compound & symmetry & case & method & E$_{form}$ [eV] \\
\hline
W$_{11}$HfLu$_{7}$SbO$_{48}$ & No. 1 & neutral oxygen vacancy defect ($\mathrm{Vac_{O}}$), O-rich chemical potentials & r²SCAN & 2.16 \\
cobalt vanadium fluoride (Co$_{2}$VF$_{6}$) & No. 136 & neutral cobalt vacancy defect ($\mathrm{Va_{Co}}$), Co-rich chemical potentials & r2SCAN+U & 0.86 \\
CrLiSiO$_{4}$ & No. 63 & neutral oxygen vacancy defect ($\mathrm{Vac_{O}}$), O-rich chemical potentials & r2SCAN+U & 5.81 \\
cerium hafnium nitride (Ce$_{2}$Hf$_{5}$N$_{9}$) & No. 12 & neutral nitrogen vacancy defect ($\mathrm{Vac_{N}}$), N-rich chemical potentials & r²SCAN & 2.92 \\
AlCa$_{3}$NaAs$_{2}$Se$_{2}$ & No. 15 & neutral selenium vacancy defect ($\mathrm{Vac_{Se}}$), Se-rich chemical potentials & r2SCAN+rVV10 & 5.21 \\
Ta$_{8}$Al$_{8}$Nd$_{3}$Sr$_{13}$O$_{48}$ & No. 82 & neutral oxygen vacancy defect ($\mathrm{Vac_{O}}$), O-rich chemical potentials & r²SCAN & 5.96 \\
Ti4CuAu3 & Pmmn & neutral Cu vacancy, Cu-rich & r²SCAN & 1.62 \\
Mn$_{8}$Sb$_{15}$AsO$_{33}$ & No. 6 & neutral oxygen vacancy defect ($\mathrm{Vac_{O}}$), O-rich chemical potentials & r2SCAN+U & 0.45 \\
columbite Nb$_{2}$CuO$_{6}$ & - & neutral oxygen vacancy defect ($\mathrm{Vac_{O}}$), O-rich chemical potentials & r²SCAN & 3.36 \\
Er-Os-Cu compound Er$_{8}$Os$_{5}$Cu$_{3}$ & No. 25 & neutral osmium vacancy defect ($\mathrm{Vac_{Os}}$), Os-rich chemical potentials & r²SCAN & 1.02 \\
Bi$_{2}$SbSe$_{3}$ & No. 164 & neutral antimony vacancy defect ($\mathrm{Vac_{Sb}}$), Sb-rich chemical potentials & r2SCAN+rVV10 & 2.10 \\
CoIr14Ga15Al & R3m & neutral Ir vacancy, Ir-rich & r²SCAN & 0.19 \\